| Compound | Space group | Case | Method | Calculated band gap Eg [eV] | experimental value |
|---|---|---|---|---|---|
| CaLaYAg | P4mm | (110) surface, 12.8 Å film | HSE06 | 0.00 | - |
| (10-10) hexagonal Au5Sc surface | P-62m | slab thickness = 4.3 Å | HSE06 | 0.00 | - |
| (101) tetragonal Co3TaTi2 surface | P4/mmm | slab thickness = 5.5 Å | r²SCAN | 0.00 | - |
| Sr3Al2Ge2 | Immm | (010) surface, 12.0 Å film | HISS | 0.00 | - |
| Nb3W2Mo2 | Fmmm | - | HSE06 | 0.00 | - |
| Au3Ag | P63/mmc | (0001) surface, 9.6 Å film | HSE06 | 0.00 | - |
| tetragonal AlGa2LaMg | I-4m2 | - | HSE06 | 0.00 | - |
| (010) orthorhombic ordered Mg0.5Zn0.5Te surface | Pna2_1 | slab thickness = 13.3 Å | HISS | 3.44 | - |
| (10-10) rhombohedral AuRh4Ti3 surface | R-3m | slab thickness = 6.3 Å | WC | 0.00 | - |
| BaCo2Ge2 | I4/mmm | (100) surface, 4.0 Å film | HSE06 | 0.00 | - |
| (10-10) hexagonal AgAu5 surface | P-62m | slab thickness = 17.2 Å | HSE06 | 0.00 | - |
| monoclinic TaOBr2I | C2/m | - | rev-vdW-DF2 | 1.52 | - |
| (001) monoclinic Ni5Pt2Fe2 surface | C2/m | slab thickness = 12.5 Å | r2SCAN+rVV10 | 0.00 | - |
| SnPd2Pt2 | - | film with its surfaces parallel to the (100) planes, film thickness ca. 9 Å, Miller indices {100} referred to the underlying tetragonal lattice | HSE06 | 0.00 | - |
| tetragonal CaB2C2 | I4/mcm | - | GAM | 0.66 | - |
| tetragonal Ir5Ru | P4/mmm | - | mBEEF | 0.00 | - |
| cubic AlZnPdTi | F-43m | - | MS-PBEl | 0.00 | - |
| Cd2SSe | I-42d | (110) surface, 4.2 Å film | HISS | 3.28 | - |
| hexagonal BN | - | - | GW (G₀W₀@HSE06) | 6.42 | band gap = 5.97 eV (h-BN, approximate) |
| monoclinic ordered Cd0.1Hg0.1Zn0.8Se0.6Te0.4 | C2 | - | r2SCANh | 1.51 | - |
| monoclinic RuCoZr2Hf2Si4 | Cm | - | HSE06 | 0.00 | - |
| rhombohedral WTl3O3F3 | R3 | - | SCAN+rVV10 | 3.50 | - |
| (110) tetragonal ordered FeGe0.5Si0.5 surface | P4/mmm | slab thickness = 3.9 Å | PBEsol | 0.00 | - |
| monoclinic VHfS2Se2 | Pm | 2D form, thickness 1 layer | HSE06+D3(BJ) | 0.00 | - |
| Li2CuAgO4 | Pmm2 | - | r²SCAN | 0.00 | - |
| CdZn3Te4 | Cm | (010) surface, 4.4 Å film | r²SCAN | 2.72 | - |
| monoclinic Bi6Se2S4Te3 | Cm | - | HSE06+D3 | 1.73 | - |
| orthorhombic Ga6Mn5 | Immm | - | BEEF-vdW | 0.00 | - |
| Ba3In4Ge2 | C2/m | (010) surface, 4.8 Å film | HISS | 0.00 | - |
| orthorhombic ordered Hg0.25Zn0.75S | Amm2 | - | r2SCANh | 2.20 | - |
| (100) tetragonal TaZrScO6 surface | P4_2nm | slab thickness = 4.8 Å | HISS+SOC | 6.32 | - |
| RhPd2In6 | P-3m1 | (11-20) surface, 4.5 Å film | HSE06 | 0.00 | - |